Within MACE-MPA-0 (machine-learned potential), C substituting for N (site 2 of 2) in YSc2N3 (C2/m) (1 in 15) is found to have a ΔE_sub of 3.48 eV. Within PET-OMat-S (machine-learned potential), vanadium incorporated on the Nb sublattice in NbMoRu2 (P4/mmm) (sublattice concentration 1/8) is found to have a ΔE_sub of -0.07 eV. Sn incorporated on the In sublattice in A15 Nb3In (sublattice concentration 1/8) was studied in DFT-PBEsol, where its ΔE_sub equals -0.79 eV. Zn substituting for Au in Ti2CoAuGe2 (Pmn21) (1 in 4) was studied in DFT-PBE (remark: doubtful: it includes the strain energy of another functional's geometry), where its ΔE_sub equals -0.04 eV. Hg incorporated on the Sc sublattice in Cu2ScGaO4 (P-3m1) (sublattice concentration 1/4) was studied in DFT-PBE, where its ΔE_sub equals 9.35 eV. Ge incorporated on the Sb sublattice (site 4 of 4) in BaCaSb4 (Pm) (sublattice concentration 1/16) was studied in DFT (r2SCAN) (remark: doubtful: it includes the strain energy of another functional's geometry), where its ΔE_sub equals 0.30 eV. Within DFT (LDA), As incorporated on the S sublattice in In3GaSe3S (P3m1) (at a (0001) biaxial strain of -3% (ordered structure's axes), site fraction 1/4) (remark: doubtful: it includes the strain energy of another functional's geometry) is found to have a ΔE_sub of 1.88 eV. Within DFT (r2SCAN), Si incorporated on the C sublattice (site 2 of 2) in TiMoCN (P3m1) (sublattice concentration 1/8) is found to have a ΔE_sub of 2.31 eV. Nb incorporated on the Zr sublattice in Zr3Ti2Si3 (P63/mcm) (sublattice concentration 1/12) was studied in PET-OMat-S (machine-learned potential), where its ΔE_sub equals 0.41 eV. Within DFT-PBE, Ni incorporated on the Cu sublattice in Be8Cu2MgCd (P-4m2) (sublattice concentration 1/8) (remark: doubtful) is found to have a ΔE_sub of -1.03 eV. Ga incorporated on the Si sublattice in willemite-II Si3N4 (sublattice concentration 1/12) was studied in DFT-PBEsol (remark: doubtful: it includes the strain energy of another functional's geometry), where its ΔE_sub equals 3.17 eV. Within PW91, S incorporated on the N sublattice in anti-NiAs-type NbN (sublattice concentration 1/18) (remark: doubtful: it includes the strain energy of another functional's geometry) is found to have a ΔE_sub of 2.92 eV.